Simulation summary

We ran r²SCAN+rVV10 on amorphous Zn67In33 oxide (remark: a learned potential made the glass; this method failed its lab check; its conductivities tend to be low) and found that its kAF (T = 300 K) is 0.786 W m⁻¹ K⁻¹ and its thermal diffusivity a (T = 300 K) is 0.294 mm²/s.

We ran r²SCAN+rVV10 on Ge20In20Te60 glass (remark: a learned potential made the glass; this method failed its lab check; its conductivities tend to be low) and found that its kAF (T = 300 K) is 0.143 W m⁻¹ K⁻¹ and its thermal diffusivity a (T = 300 K) is 0.118 mm²/s.